Computed values

DFT (r2SCAN) run on Ru2Al3 [I4/mmm], Sn migration by the vacancy mechanism, on Al's site, paired with a vacancy of Al finished: Bader charge on Sn in the most stable configuration = 0.49 e, μ(Sn) in the lowest-energy state = 0 μB, relaxation volume in the lowest-energy state = 0.4 Å^3, nearest tin-ruthenium separation in the lowest-energy state = 2.63 Å, nearest tin-aluminum separation in the lowest-energy state = 2.92 Å
DFT (r2SCAN) run on NbC [Fm-3m, cubic], point defect Sn_C finished: Sn Bader charge = -0.52 e, atomic magnetic moment of tin = 0 μB, relaxation volume = 19.2 Å^3, shortest Sn-Nb interatomic distance = 2.53 Å, shortest Sn-C interatomic distance = 3.18 Å
r2SCAN on r2SCAN+rVV10 geometries run on pristine rutile SnO2(110), surface Sn atom (bonded to 5 O, and to Cl of the adsorbate; 1.3 Å below the adsorbate-free surface's top heavy atom) beside reacted SiMe3Cl (split into C3H9Si (on O) and Cl (on Sn)), surface coverage 0.78 nm⁻² (remark: other products may be lower) finished: ground-state QTAIM charge of Sn = 2.47 e
DFT (r2SCAN) run on Nb4N3 [I4/mmm], Sn on N's site, the lowest of the inequivalent sites finished: Sn Bader charge = -0.92 e, atomic magnetic moment of tin = 0 μB, relaxation volume = 21.0 Å^3, shortest Sn-Nb interatomic distance = 2.51 Å, shortest Sn-N interatomic distance = 3.11 Å
DFT (r2SCAN) run on AuAl2 [Fm-3m, cubic], Sn diffusion by exchange with a vacancy, substitutional on the Al site, paired with V_Al finished: Bader charge on Sn in the most stable configuration = 0.45 e, μ(Sn) in the lowest-energy state = 0 μB, relaxation volume in the lowest-energy state = 5.5 Å^3, nearest tin-gold separation in the lowest-energy state = 2.69 Å, nearest tin-aluminum separation in the lowest-energy state = 3.06 Å
DFT (r2SCAN) run on W2C [P-31m, trigonal], Sn diffusion by exchange with a vacancy, substitutional on the W site, paired with V_W finished: q_Bader(Sn) at the transition state = 0.74 e, local magnetic moment on Sn in the transition state = 0 μB, V_rel (saddle point) = 2.6 Å^3, d_min(Sn-C) at the TS = 2.22 Å, d_min(Sn-W) at the TS = 2.66 Å